First-principles data

amorphous ZrF4 (a-ZrF4), reaction ZrI* + F* + HI(g) → ZrI2* + HF(g) at a top Zr atom (originally bonded to 6 F), 1.39 nm² surface cell by ωB97M-V//r2SCAN+rVV10 (remark: not checked against measurements; one site of one small amorphous model) → reaction energy of the ligand's uptake 0.74 eV